DFT results

Calculations on K2(BF4)Cl (No. 115) with r2SCAN meta-GGA yield a net magnetic moment of 0.0 μB per atom.

With r2SCAN+rVV10, we obtain for Hg3Zn2Te5 (Imm2) a net magnetic moment of 0.0 μB per atom.

With r2SCAN meta-GGA, we obtain for Li6YBi3 (P-3m1) a net magnetic moment of 0.0 μB per atom.

Calculations on Th3P4-type Nd3Se4 with r2SCAN+rVV10 (remark: 4f moments left out) yield a net magnetic moment of 0.0 μB per atom.

Calculations on intermetallic PtIn (No. 191) with r2SCAN meta-GGA yield a net magnetic moment of 0.0 μB per atom.

With r2SCAN meta-GGA, we obtain for lithium lead lutetium oxide (LiPbLuO4) (No. 74) a net magnetic moment of 0.0 μB per atom.

With GGA-PBE, we obtain for sodium silver oxide (NaAg3O2) (No. 72) a net magnetic moment of 0.0 μB per atom.

Calculations on Cu2WO4 (Fd-3m) with GGA-PBE yield a net magnetic moment of 0.0 μB per atom.

Calculations on AgRuF7 (C2/c) with r2SCAN meta-GGA yield a net magnetic moment of 0.0 μB per atom.

With r2SCAN meta-GGA, we obtain for Ni3Pt3Ge2Si (P-62m) a net magnetic moment of 0.0 μB per atom.

Calculations on ZrI2 (R3m) with r2SCAN+rVV10 yield a net magnetic moment of 0.0 μB per atom.

With r2SCAN+rVV10, we obtain for iron chromium sulfide (FeCrS3) (No. 62) a net magnetic moment of 0.0 μB per atom.

With r2SCAN+rVV10, we obtain for rubidium potassium titanium selenide (RbKTiSe3) (No. 63) a net magnetic moment of 0.0 μB per atom.

With GGA-PBEsol, we obtain for magnesium nickel silicide (Mg2NiSi) (No. 194) a net magnetic moment of 0.0 μB per atom.

With r2SCAN+D4, we obtain for chlorine nitrate (No. 11) a net magnetic moment of 0.0 μB per atom.

With r2SCAN meta-GGA, we obtain for RbBrCl2 (I4/mcm) a net magnetic moment of 0.0 μB per atom.

Calculations on cesium iron copper arsenide (CsFeCu3As2) (No. 11) with r2SCAN+rVV10 (remark: the magnetic order is undecided) yield a net magnetic moment of 0.0 μB per atom.

With r2SCAN+rVV10, we obtain for lead thorium fluoride (PbThF6) (No. 190) a net magnetic moment of 0.0 μB per atom.

Calculations on sodium gadolinium bromide (Na3GdBr6) (No. 14) with r2SCAN+rVV10 (remark: the magnetic order is undecided) yield a net magnetic moment of 0.7 μB per atom.

With r2SCAN meta-GGA, we obtain for intermetallic Ni5Al3 (No. 65) a net magnetic moment of 0.0 μB per atom.

With r2SCAN0, we obtain for calcium tin fluoride (CaSnF6) (No. 148) a net magnetic moment of 0.0 μB per atom.

With r2SCAN meta-GGA, we obtain for cesium hafnium selenide (Cs2HfSe3) (No. 63) a net magnetic moment of 0.0 μB per atom.

Calculations on potassium manganese phosphide (K2MnP) (No. 129) with GGA-PBE yield a net magnetic moment of 0.0 μB per atom.

Calculations on Ba3SrI4F4 (No. 99) with r2SCAN meta-GGA yield a net magnetic moment of 0.0 μB per atom.

With GGA-PBEsol, we obtain for V9As (R-3m) a net magnetic moment of 0.0 μB per atom.

Calculations on calcium magnesium copper arsenide (Ca2MgCu3As3) (No. 194) with r2SCAN+rVV10 yield a net magnetic moment of 0.0 μB per atom.

Calculations on LiAcTeF2 (No. 166) with HSE06 hybrid DFT yield a net magnetic moment of 0.0 μB per atom.

With r2SCAN meta-GGA, we obtain for sodium copper oxide (Na2CuO2) (No. 71) (remark: the magnetic order is undecided) a net magnetic moment of 0.2 μB per atom.

With r2SCAN meta-GGA, we obtain for intermetallic Pt2ZnAl (No. 123) a net magnetic moment of 0.0 μB per atom.

With GGA-PBE, we obtain for BaZnAsH (No. 156) a net magnetic moment of 0.0 μB per atom.

With r2SCAN meta-GGA, we obtain for intermetallic LiBaBi (No. 187) a net magnetic moment of 0.0 μB per atom.

Calculations on dimanganese arsenide (No. 6) with r2SCAN meta-GGA (remark: the magnetic order is undecided) yield a net magnetic moment of 0.0 μB per atom.